1. Mn2Y3C6 (P63/m): r2SCAN meta-GGA (remark: metallic, and in good metals electrons carry most of the heat) bulk over shear modulus 2.11, longitudinal sound speed 6.59 km/s, transverse sound speed 3.55 km/s, mean sound speed 3.96 km/s, Debye temperature 503 K, minimum lattice thermal conductivity 1.4 W/(m K)
2. Ca2Sr2P2O (I4/mmm): r2SCAN meta-GGA bulk over shear modulus 1.35, longitudinal sound speed 6.02 km/s, transverse sound speed 3.68 km/s, mean sound speed 4.06 km/s, Debye temperature 422 K, minimum lattice thermal conductivity 0.91 W/(m K)
3. ZnIr2 (Cm): r2SCAN meta-GGA (remark: metallic, and in good metals electrons carry most of the heat) bulk over shear modulus 2.31, longitudinal sound speed 4.92 km/s, transverse sound speed 2.58 km/s, mean sound speed 2.88 km/s, Debye temperature 356 K, minimum lattice thermal conductivity 0.97 W/(m K)
4. Ba8IrZn2 (C2/m): r2SCAN+rVV10 (remark: metallic, and in good metals electrons carry most of the heat) bulk over shear modulus 2.53, longitudinal sound speed 1.98 km/s, transverse sound speed 1.01 km/s, mean sound speed 1.13 km/s, Debye temperature 91 K, minimum lattice thermal conductivity 0.16 W/(m K)
5. Zr4FeZn (P4/mcc): r2SCAN meta-GGA (remark: metallic, and in good metals electrons carry most of the heat) bulk over shear modulus 4.28, longitudinal sound speed 4.38 km/s, transverse sound speed 1.85 km/s, mean sound speed 2.09 km/s, Debye temperature 231 K, minimum lattice thermal conductivity 0.62 W/(m K)
6. Zr2YCa3N6 (C2/m): r2SCAN meta-GGA (remark: metallic, and in good metals electrons carry most of the heat) bulk over shear modulus 1.54, longitudinal sound speed 7.81 km/s, transverse sound speed 4.61 km/s, mean sound speed 5.11 km/s, Debye temperature 633 K, minimum lattice thermal conductivity 1.6 W/(m K)
7. In2SrS4 (Fddd): r2SCAN+rVV10 bulk over shear modulus 1.95, longitudinal sound speed 4.10 km/s, transverse sound speed 2.26 km/s, mean sound speed 2.52 km/s, Debye temperature 254 K, minimum lattice thermal conductivity 0.55 W/(m K)
8. V2C (Pnma): r2SCAN meta-GGA (remark: metallic, and in good metals electrons carry most of the heat) bulk over shear modulus 1.84, longitudinal sound speed 8.50 km/s, transverse sound speed 4.77 km/s, mean sound speed 5.31 km/s, Debye temperature 716 K, minimum lattice thermal conductivity 2.1 W/(m K); vs lab value: VC0.5 (alloy, orthorhombic, Pbcn): Debye temperature = 490 K (calorimetric)
9. CoO2H2 (C2/m): r2SCAN+U+rVV10 bulk over shear modulus 1.76, longitudinal sound speed 5.51 km/s, transverse sound speed 3.13 km/s, mean sound speed 3.48 km/s, Debye temperature 521 K, minimum lattice thermal conductivity 1.7 W/(m K)
10. Ga4AgSc5 (P4/mmm): r2SCAN meta-GGA (remark: metallic, and in good metals electrons carry most of the heat) bulk over shear modulus 2.27, longitudinal sound speed 5.02 km/s, transverse sound speed 2.64 km/s, mean sound speed 2.95 km/s, Debye temperature 330 K, minimum lattice thermal conductivity 0.81 W/(m K)
11. InMgCa (Pnma): r2SCAN meta-GGA (remark: metallic, and in good metals electrons carry most of the heat) bulk over shear modulus 1.97, longitudinal sound speed 4.17 km/s, transverse sound speed 2.29 km/s, mean sound speed 2.55 km/s, Debye temperature 252 K, minimum lattice thermal conductivity 0.53 W/(m K)
12. BaMgCo2F8 (P-1): r2SCAN+U bulk over shear modulus 2.14, longitudinal sound speed 4.58 km/s, transverse sound speed 2.46 km/s, mean sound speed 2.74 km/s, Debye temperature 338 K, minimum lattice thermal conductivity 0.90 W/(m K)
13. CuAsO4 (C2/m): r2SCAN+rVV10 bulk over shear modulus 1.32, longitudinal sound speed 4.68 km/s, transverse sound speed 2.87 km/s, mean sound speed 3.17 km/s, Debye temperature 416 K, minimum lattice thermal conductivity 1.1 W/(m K)
14. Cu5TiSc4 (P4/mmm): r2SCAN meta-GGA (remark: metallic, and in good metals electrons carry most of the heat) bulk over shear modulus 2.37, longitudinal sound speed 5.38 km/s, transverse sound speed 2.79 km/s, mean sound speed 3.13 km/s, Debye temperature 366 K, minimum lattice thermal conductivity 0.94 W/(m K)
15. NiTa2P (P21/m): r2SCAN meta-GGA (remark: metallic, and in good metals electrons carry most of the heat) bulk over shear modulus 1.91, longitudinal sound speed 5.66 km/s, transverse sound speed 3.15 km/s, mean sound speed 3.51 km/s, Debye temperature 431 K, minimum lattice thermal conductivity 1.1 W/(m K)
16. Fe3GeTe2 (P63/mmc): r2SCAN+rVV10 (remark: metallic, and in good metals electrons carry most of the heat) bulk over shear modulus 2.24, longitudinal sound speed 3.42 km/s, transverse sound speed 1.81 km/s, mean sound speed 2.02 km/s, Debye temperature 224 K, minimum lattice thermal conductivity 0.54 W/(m K)
17. olivine FeLiPO4: r2SCAN+U bulk over shear modulus 1.96, longitudinal sound speed 6.82 km/s, transverse sound speed 3.76 km/s, mean sound speed 4.19 km/s, Debye temperature 572 K, minimum lattice thermal conductivity 1.7 W/(m K)
18. AuRuSc2C (P4/mmm): r2SCAN meta-GGA (remark: metallic, and in good metals electrons carry most of the heat) bulk over shear modulus 2.11, longitudinal sound speed 5.38 km/s, transverse sound speed 2.90 km/s, mean sound speed 3.24 km/s, Debye temperature 383 K, minimum lattice thermal conductivity 0.98 W/(m K)
19. Ni20Mg3P6 (Fm-3m): r2SCAN meta-GGA (remark: metallic, and in good metals electrons carry most of the heat) bulk over shear modulus 2.60, longitudinal sound speed 6.32 km/s, transverse sound speed 3.19 km/s, mean sound speed 3.57 km/s, Debye temperature 472 K, minimum lattice thermal conductivity 1.4 W/(m K)
20. HgCa2 (Pnma): r2SCAN meta-GGA (remark: metallic, and in good metals electrons carry most of the heat) bulk over shear modulus 2.37, longitudinal sound speed 3.11 km/s, transverse sound speed 1.61 km/s, mean sound speed 1.81 km/s, Debye temperature 171 K, minimum lattice thermal conductivity 0.36 W/(m K)
21. InZnAg2Sc4 (R-3m): r2SCAN meta-GGA (remark: metallic, and in good metals electrons carry most of the heat) bulk over shear modulus 2.48, longitudinal sound speed 4.64 km/s, transverse sound speed 2.38 km/s, mean sound speed 2.66 km/s, Debye temperature 291 K, minimum lattice thermal conductivity 0.70 W/(m K)
22. AlGaSrBa (Amm2): r2SCAN meta-GGA (remark: metallic, and in good metals electrons carry most of the heat) bulk over shear modulus 2.00, longitudinal sound speed 3.29 km/s, transverse sound speed 1.80 km/s, mean sound speed 2.01 km/s, Debye temperature 183 K, minimum lattice thermal conductivity 0.36 W/(m K)
23. half-Heusler IrTiAs: r2SCAN meta-GGA bulk over shear modulus 2.65, longitudinal sound speed 5.22 km/s, transverse sound speed 2.62 km/s, mean sound speed 2.94 km/s, Debye temperature 339 K, minimum lattice thermal conductivity 0.88 W/(m K)
24. La3Ni7Cu2 (R-3m): r2SCAN meta-GGA (remark: metallic, and in good metals electrons carry most of the heat) bulk over shear modulus 3.39, longitudinal sound speed 4.40 km/s, transverse sound speed 2.02 km/s, mean sound speed 2.28 km/s, Debye temperature 274 K, minimum lattice thermal conductivity 0.76 W/(m K)
25. Ti3As (P42/n): r2SCAN meta-GGA (remark: metallic, and in good metals electrons carry most of the heat) bulk over shear modulus 1.88, longitudinal sound speed 6.55 km/s, transverse sound speed 3.65 km/s, mean sound speed 4.07 km/s, Debye temperature 476 K, minimum lattice thermal conductivity 1.2 W/(m K)
26. CrYB4 (Pbam): r2SCAN meta-GGA bulk over shear modulus 0.96, longitudinal sound speed 9.68 km/s, transverse sound speed 6.39 km/s, mean sound speed 6.99 km/s, Debye temperature 972 K, minimum lattice thermal conductivity 2.7 W/(m K)
27. CrCu3S4 (P-43m): r2SCAN meta-GGA (remark: metallic, and in good metals electrons carry most of the heat) bulk over shear modulus 1.99, longitudinal sound speed 4.38 km/s, transverse sound speed 2.40 km/s, mean sound speed 2.68 km/s, Debye temperature 297 K, minimum lattice thermal conductivity 0.71 W/(m K)
28. ZnCu2Mg3 (P4/mmm): r2SCAN meta-GGA (remark: metallic, and in good metals electrons carry most of the heat) bulk over shear modulus 1.95, longitudinal sound speed 5.04 km/s, transverse sound speed 2.78 km/s, mean sound speed 3.10 km/s, Debye temperature 367 K, minimum lattice thermal conductivity 0.93 W/(m K)
29. Al6Ag6Ca (Immm): r2SCAN meta-GGA (remark: metallic, and in good metals electrons carry most of the heat) bulk over shear modulus 2.23, longitudinal sound speed 4.82 km/s, transverse sound speed 2.55 km/s, mean sound speed 2.85 km/s, Debye temperature 327 K, minimum lattice thermal conductivity 0.82 W/(m K)
30. RhCrTa6 (I4/mmm): r2SCAN meta-GGA (remark: metallic, and in good metals electrons carry most of the heat) bulk over shear modulus 2.65, longitudinal sound speed 4.66 km/s, transverse sound speed 2.33 km/s, mean sound speed 2.62 km/s, Debye temperature 305 K, minimum lattice thermal conductivity 0.80 W/(m K)
31. RhZn3 (I4/mmm): r2SCAN meta-GGA (remark: metallic, and in good metals electrons carry most of the heat) bulk over shear modulus 3.08, longitudinal sound speed 4.83 km/s, transverse sound speed 2.30 km/s, mean sound speed 2.59 km/s, Debye temperature 324 K, minimum lattice thermal conductivity 0.93 W/(m K)
32. IrSnSr2O6 (P21/c): r2SCAN meta-GGA bulk over shear modulus 2.46, longitudinal sound speed 5.95 km/s, transverse sound speed 3.06 km/s, mean sound speed 3.42 km/s, Debye temperature 435 K, minimum lattice thermal conductivity 1.2 W/(m K)